Q: What does transition-state theory on optB88-vdW//r2SCAN+rVV10 give for dicarbonyl(cyclopentadienyl)(ethyl)ruthenium adsorbed on methylated amorphous SiO2 with 2.8 Si-CH3/nm² and 1.4 OH/nm² (model of SiOCH) (1.45 nm² supercell, gas pressure 10 Pa) (remark: not checked against measurements; one patch of a glass that a learned potential made; the slab may have a lower form)?
A: The log10 of the equilibrium fractional coverage of the molecular (non-dissociated) precursor state at 250 °C, ignoring its reactions is -5.8.